TiMoGa6 [P4/mmm] was studied in r²SCAN, where its nearest neighbours (Ga–Ga) equals 2.65 Å, its nearest neighbours (Mo–Ga) equals 2.65 Å and its nearest neighbours (Ti–Ga) equals 2.65 Å.
MnCo3 [Fm-3m] was studied in r²SCAN, where its absorption of a small sphere in water (400 to 700 nm) equals 17 μm²/μm³ and its absorption of a small sphere in water (700 to 1350 nm) equals 4.1 μm²/μm³.